| Formula | Symmetry | System | Theory | Remark | Result | lab value |
|---|---|---|---|---|---|---|
| rhombohedral Cd8Se4Te3S | R3m, #160 | - | DFT (LDA) | doubtful: it includes the strain energy of another functional's geometry | formation energy from the elements -0.4 eV atom⁻¹ | - |
| orthorhombic Cd3Ir3Th2La | Amm2, #38 | - | DFT-r2SCAN | - | cell volume per atom 23 Å³/atom | - |
| periclase (magnesium oxide) | - | (001) facet, 8.4 Å film | HSE06@PBE | - | ionization potential (IP) 6.5 eV | MgO (Fm-3m): ionisation energy 6.7 eV (MIES) |
| hexagonal ZnGdSi(11-20) | P-6m2, #187 | 8.2 Å film | DFT-PBEsol | - | vacuum work function 4.0 eV | - |
| monoclinic WCrTi4N6 | C2/m, #12 | - | DFT-PBE | - | ρ 7.391 g/cm3; mean nearest-neighbour distance 2.096 Å; a 5.205 Å; b-axis length 9.009 Å; c lattice constant 5.206 Å; β (conventional cell) 109.7 degrees | - |
| tetragonal Al2CuCo | P4/mmm, #123 | - | DFT-PBEsol | - | density of states within about 0.2 eV of the Fermi energy 0.437 states/eV per atom; mean carrier speed at the Fermi energy 5.047 10⁵ m/s; spin polarisation in the vicinity of the Fermi level 2.99 %; Hill shear modulus 71.13 GPa; Young's modulus (Voigt–Reuss–Hill average) 184.3 GPa; c11 205.3 GPa | - |
| MnO (manganese(II) oxide) | - | thin film exposing the (001) face, about 11 Å thick, with Cu for the outermost Mn | DFT-PBE | - | mean nearest-neighbour distance 2.029 Å; z_max − z_min of the atomic positions 8.813 Å; dNN between a substituted site and the rest of the film 2.229 Å | - |
| 6H-zinc sulfide(10-10) | P63mc, #186 | 10.9 Å film | LAK | doubtful: it includes the strain energy of another functional's geometry | surface energy γ 1.0 J m-2 | - |
| monoclinic HfSi7C8 | Pm, #6 | N-on-C substitution (NC) (site 6 of 8), 3.12% N | DFT-PBEsol | doubtful: the moment doesn't fit the electron count, so bands are partly filled on this k-mesh | total magnetization of the cell 0.657 μB; largest single-site spin moment (m_max) 0.022 μB | - |
| orthorhombic Pt2GeSi(100) | Pmma, #51 | 4.9 Å film | DFT-r2SCAN | - | mean nearest-neighbour distance 2.442 Å; slab thickness between the outermost nuclei 2.610 Å; shortest nearest-neighbor distance 2.428 Å | - |
| Ca3BN3 | P4/mmm | (110) surface, 5.0 Å film | HSE06@PBE | - | computed band gap Eg 1.8 eV | - |
| In3Te2S | - | sheet | HSE06@PBE | - | computed band gap Eg 1.7 eV | - |
| monoclinic SnGe2Si3N8 | Pm, #6 | Sb-on-Ge substitution (SbGe) (site 1 of 2), 1 in 4 | DFT-PBEsol | - | a 7.972 Å; b-axis length 3.080 Å; c lattice constant 8.042 Å; mean dopant-site bond length (CN = 4) 2.062 Å; relative variation of the volume per atom 3.408 % | - |
| tetragonal In3Al | I4/mmm, #139 | - | PET-OMAD-S (machine-learned potential) | doubtful: it relaxed to a cell whose proportions differ from the given one's by over 8% | enthalpy of mixing ΔH_mix with respect to pure I4/mmm indium and I4/mmm aluminum 110.8 meV atom⁻¹ | - |
| Bi3SbSe2Te4 | Cm | - | DFT-PBEsol | doubtful: the gap is so narrow that the bands may be inverted | reciprocal of the direction-averaged inverse hole effective mass 0.104 m₀ | - |
| hexagonal WN (tungsten mononitride) | P63mc, #186 | neutral vacancy on the N sublattice (VN), 36-atom cell | DFT-PBE | - | mean radial shift ⟨Δr⟩ of the defect's first neighbours (negative if inward) -0.107 Å; displacement d_max of the most displaced host atom 0.173 Å | - |
| monoclinic Al3InN4 | Cm, #8 | - | DFT-PBEsol | - | computed smallest direct gap 2.228 eV | - |
| rhombohedral InScY2N4(11-20) | R3m, #160 | 8.4 Å film | PET-MAD-S 1.6 (machine-learned potential) | - | surface energy γ 2.3 J m-2 | - |
| rhombohedral AlGaSc2O6 | R3, #146 | neutral vacancy on the Al sublattice (VAl), 40-atom cell, from the pure elements | r²SCAN+rVV10 | - | formation energy 12.9 eV | - |
| WSi2 (tungsten disilicide) | - | thin film exposing the (001) face, about 8 Å thick, with Ge for the outermost Si | DFT-r2SCAN | - | density of states within about 0.2 eV of the Fermi energy 0.523 states/eV per atom | - |
| InGaPSb | R3m | (11-20) surface, 6.3 Å film | DFT-PBEsol | - | ionization potential (IP) 4.9 eV | - |
| TaTi3Si3Ge | Pmm2 | Zr substituting for Ti (site 2 of 3), under -1.2% of biaxial strain in the (001) plane (on the ordered crystal's own axes), 8.33% Zr | DFT-PBEsol | - | a 3.533 Å; b-axis length 4.367 Å; c lattice constant 7.662 Å; mean dopant-site bond length (CN = 12) 2.825 Å; relative variation of the volume per atom 0.716 % | - |
| GaInSeTe | - | neutral Te-on-Se antisite defect (TeSe) in a sheet, 36-atom cell, from the pure elements | DFT-PBE | - | formation energy 0.4 eV | - |
| monoclinic InSb3Se2Te4 | Pm, #6 | two-dimensional structure, 2 layers | PBE+D3(BJ) | doubtful | electron affinity (EA) 4.5 eV | - |